According to rev-vdW-DF2, Sn4C3Ge (space group P3m1) has a heat of formation of 0.76 eV/atom.

According to MACE-MPA-0 (machine-learned potential), CSi3 (space group C2) has a heat of formation of 0.43 eV/atom.

According to DFT (r2SCAN), ordered Nb0.5Ta0.5W (space group P4mm) (remark: doubtful: it includes the strain energy of another functional's geometry) has a heat of formation of -0.05 eV/atom.

According to DFT (r2SCAN), Zr2Sn2S5Se3 (space group Pm) (remark: doubtful: it includes the strain energy of another functional's geometry) has a heat of formation of -1.04 eV/atom.